DFT results

[transition-state theory on HSE06-D3(BJ)//r2SCAN+rVV10 with a ωB97M-V cluster correction] (101) face of α-cristobalite (SiO2) bearing 4.9 single silanols (≡Si–OH) per square nanometre, reaction O-Si(SiCl3)Cl2* + H2O2 → O-Si(SiCl3)Cl(OOH)* + HCl (co-reactant's ligand exchange; following O-H* + Si2Cl6 → O-Si(SiCl3)Cl2* + HCl; the grafted Si is bonded to one O of the surface; SiCl3 = trichlorosilyl), 1.63 nm² surface cell (remark: r2SCAN+rVV10 missed its lab check on barriers): lg(k/s⁻¹) for passage over the barrier from the adsorbed state at 300 °C = 4.2, lg(k/s⁻¹) for passage over the barrier from the adsorbed state at 400 °C = 5.3